DFT results

Calculations on the reaction Al-O + NH3 → Al-NH2 + H-O of one molecule with one Al-O bond in Al₃O₃N in the amorphous state (at one 1.98 Å bond picked as typical, with the attacked Al bonded to 3 O and 2 N, and the leaving O to 3 Al at angles of 88° and 123° to the bond, with the molecule beside it, before it reacts) with r2SCAN+rVV10 (remark: a learned potential made the glass; other bonds change too) yield an Al–O distance for the scissile bond (attacked to departing atom) of 3.70 angstrom, an Al–N distance (attacked atom to the molecule's N) of 1.91 angstrom, a N(molecule)–H(transferred) distance of 1.07 angstrom and an internuclear distance r from the migrating H to the leaving-group O of 1.44 angstrom.
Calculations on the reaction Al-O + H2 → Al-H + H-O of one molecule with one Al-O bond in HfAl₂O₅ in the amorphous state (reacting bond 1.73 Å, picked for a low product, attacked Al CN(O) = 4, leaving O CN(Al) = 3, angles to the bond 116°/125°, in the product) with r2SCAN+rVV10 (remark: a learned potential made the glass; other bonds change too; the attacked bond doesn't fully break) yield an Al–O distance for the scissile bond (attacked to departing atom) of 1.82 angstrom, an Al–H distance (attacked atom to the molecule's attacking atom) of 1.70 angstrom, a d(H_attacking–H_transferred) of 2.47 angstrom and an internuclear distance r from the migrating H to the leaving-group O of 0.98 angstrom.